Simulation summary

Task: estimate the r²SCAN result for GeSi₂ (space group Imma, No. 74) (remark: doubtful).
Answer: electron band mass 0.33 m0

Task: estimate the PBE+D3(BJ) result for SnSSe (space group P3m1, No. 156) (keeping the MoSSe lattice).
Answer: DOS within ~0.4 eV of EF 0.521 states/eV per atom